DFT results

Compound  Symmetry  Method  D_calc [g/cm^3]  avg. NN distance r_NN [Å]  a [Å]  Lattice constant b [Å]  c [Å]  Lattice angle β of the conventional cell [deg]
Na2Be2AsP  C2/m  DFT (r2SCAN)  2.633  2.446  18.79  3.745  6.488  110.2